| formula | symmetry | case | theory | remark | result |
|---|---|---|---|---|---|
| MgCd2Cl6 | C2/m | sheet, 1 layer | rVV10 | - | calculated band gap 3.89 eV |
| rock-salt SnTe | Fm-3m | Nb substituting for Sn, 1 in 16 | HSE06 | doubtful: it includes the strain energy of another functional's geometry | ΔE_sub 0.80 eV |
| Co14AgRh | Cm, no. 8 | - | PBEsol | - | volumetric mass density 9.742 g/cc; average nearest-neighbor distance 2.431 Å; unit-cell parameter a 5.016 Å; b-axis length 16.16 Å; unit cell dimension c 5.011 Å; β (conventional cell) 119.6 deg |
| Nb4Co5NiAl2 | Amm2, no. 38 | - | optB88-vdW | doubtful: it includes the strain energy of another functional's geometry | heat of formation -0.32 eV per atom |
| Li3SbO4 | P2/c | (110) surface, 7.6 Å film | rSCAN | - | E_vac − E_VBM 4.90 eV |
| TaW2Mo | P4mm | (110) surface, 4.5 Å film | PET-OMat-S (machine-learned potential) | - | surface energy per unit area 2.86 J/m² |
| Ni5Ga4Al | P4/mmm | - | r2SCAN | - | cell volume per atom 11.9 Å^3/atom |
| Sr2CaP2O8 | R-3m, no. 166 | Sn_P, 1 in 8 | r2SCAN | - | calculated maximum bandgap in the neighbourhood of the Fermi energy 5.330 eV; calculated energy gap between occupied and unoccupied states 0.000 eV |
| Al2BPAs2(11-20) surface | P3m1, no. 156 | 9.4 Å film | PBEsol | - | surface energy per unit area 0.42 J/m² |
| beta-SrHN(010) surface | - | 5.8 Å film | HSE06 | doubtful: it includes the strain energy of another functional's geometry | surface energy per unit area 0.87 J/m² |
| Ag3Sn | I4/mmm, no. 139 | Zn_Ag (site 1 of 2), 1 in 24 | r2SCAN | - | density of electronic states g(E) within roughly 0.4 eV on either side of the Fermi level 0.284 states/eV per atom |
| Al3PAs2 | C2, no. 5 | - | PBEsol | - | bulk modulus B_0 77 GPa |